DFT results

SiH₂ on clean C54-TiSi₂(001), coverage 0.64 per nm², intact by r2SCAN+rVV10 (remark: the thin slab distorts; the surface is metastable, as it has a lower form) -> shortest Si(adsorbate)-Ti(surface) bond length 2.65 Å, shortest bond from adsorbed Si to substrate Si 2.28 Å, shortest H(adsorbate)-Ti(surface) bond length 1.93 Å, maximum change in Si–H bond length upon adsorption 0.123 Å